formula & system & method & remark & carbon–hydrogen bond length [angstrom] & carbon–hafnium bond length [angstrom] & height above the topmost non-hydrogen atom of the adsorbate-free surface [angstrom] \\
\hline
non-crystalline Al$_{2}$O$_{3}$ carrying 7.2 OH per nm² of surface & C atom (in a molecule with no bond to the surface; bonded to 3 H and Hf; one of 2 alike) of intact adsorbed HfCp2Me2, at a coverage of 0.90/nm² & r2SCAN+rVV10 & one small patch, and a learned potential made the glass; the surface is metastable, as it has a lower form & 1.10 & 2.24 & 4.1 \\